{"compound": "Al8SbAs7", "space_group": "F-43m", "system": "Ge_Sb center, an ordered alloy", "method": "DD-RSH-CAM", "distance from the Ge atom to its nearest neighbour, Al (charge 0) [Å]": 2.43, "displacement of the Ge atom from the lattice site (charge 0) [Å]": 0.07, "distance from the Ge atom to its nearest neighbour, Al (charge -1) [Å]": 2.41, "displacement of the Ge atom from the lattice site (charge -1) [Å]": 0.01}